LaRh<sub>2</sub>NiB (lanthanum rhodium nickel boride) (P4/mmm, tetragonal), at the lattice parameters of ScRh<sub>2</sub>NiB by DFT-r2SCAN => net magnetization 0.00 μB/atom